First-principles data

Calculations on Zn substituting for Pd (site 1 of 2) in Co3PtPd2 in P3m1 (25% Zn) with SOGGA11 yield an electronic density of states near the Fermi level (within about 0.4 eV) of 1.175 states/eV per atom, a spin polarisation near the Fermi level of -61.14 %, a total spin magnetic moment of the cell of 11.93 Bohr magnetons and a largest local magnetic moment (spin contribution) of 1.960 Bohr magnetons. With PBEsol, we obtain for a neutral Zn vacancy (5-fold site) in La3ScZn4 in P4/mmm (32-atom cell) an electronic density of states near the Fermi level (within about 0.4 eV) of 0.964 states/eV per atom. With v2-sregTM, we obtain for BaSr3Cu2 in C2/m an electronic density of states near the Fermi level (within about 0.4 eV) of 0.928 states/eV per atom. Calculations on trigonal RuNiSi in No. 156 with HSE06 yield an electronic density of states near the Fermi level (within about 0.4 eV) of 0.399 states/eV per atom. Calculations on a Br dopant on a Te site in rhombohedral Sc2AsTe in No. 166 (1 in 7) with LDA yield an electronic density of states near the Fermi level (within about 0.4 eV) of 0.499 states/eV per atom. With HSE06+D3(BJ), we obtain for a neutral S-site vacancy (site 3 of 7) in monoclinic W3VS7Se in No. 6 (24-atom cell) an electronic density of states near the Fermi level (within about 0.4 eV) of 0.085 states/eV per atom, a spin polarisation near the Fermi level of -51.41 %, a total spin magnetic moment of the cell of 1.987 Bohr magnetons and a largest local magnetic moment (spin contribution) of 1.216 Bohr magnetons. Calculations on a neutral La-site vacancy (11-fold site) in monoclinic LiLa3Ti4O12 in No. 8 (40-atom cell) with r2SCAN yield an electronic density of states near the Fermi level (within about 0.4 eV) of 0.202 states/eV per atom. With HSE06, we obtain for a P dopant on a C site in monoclinic Hf2Nb2CN2 in No. 5 (1 in 5) an electronic density of states near the Fermi level (within about 0.4 eV) of 0.320 states/eV per atom. With r2SCAN+D3(BJ), we obtain for a Se dopant on a S site (site 2 of 4) in hexagonal Nb2MoVS8 in No. 187 (1 in 24) an electronic density of states near the Fermi level (within about 0.4 eV) of 0.285 states/eV per atom, a spin polarisation near the Fermi level of -35.22 %, a total spin magnetic moment of the cell of 7.589 Bohr magnetons and a largest local magnetic moment (spin contribution) of 1.008 Bohr magnetons. Calculations on a W dopant on a Zr site in tetragonal dizirconium silicide (Zr2Si) in No. 140 (1 in 16) with r2SCAN+SOC yield an electronic density of states near the Fermi level (within about 0.4 eV) of 0.470 states/eV per atom. Calculations on Zr7Te in Fm-3m with HSE06 yield an electronic density of states near the Fermi level (within about 0.4 eV) of 0.945 states/eV per atom. Calculations on Sb substituting for Hf in Hf2TiSe4Te2 in C2/m (1 in 6) with BEEF-vdW yield an electronic density of states near the Fermi level (within about 0.4 eV) of 0.316 states/eV per atom.